Calculated properties

Q: What does r2SCAN+rVV10 give for Zn2GeTe4 (space group I-42m)?
A: The volume is 30 Å³/atom.

Task: estimate the HSE06 result for Tm2Hf2O7 (space group P1, triclinic).
Answer: volume 12 Å³/atom